When InGa2AlN2As2 in Cm is calculated with DFT-PBEsol, the cell volume per atom is 17.0 Å³ per atom.